DFT results

When a Ga-on-Zn substitution in Ta2Zn4O9 (P-3c1) is calculated with the study of a defect (r²SCAN, against HSE06's band edges), the ΔEf of the defect at midgap under optimal growth conditions for its formation is -0.46 eV.